The (101) surface of MnFeAl4 (P4/mmm) (5.6 Å film) was studied in PBEsol+SOC (remark: doubtful), where its DOS within ~0.2 eV of EF equals 0.794 states/eV per atom, its maximum spin magnetic moment on a single atom equals 2.690 μ_B and its largest single-atom μ_orb (magnitude) equals 0.050 μ_B.